Simulation summary

formula & symmetry & system & functional & density of states within about 0.2 eV of the Fermi level [states/eV per atom] \\
\hline
WRu2Zn & P4/mmm & (110) surface, 6.5 Å film & DFT (PBEsol) & 0.942 \\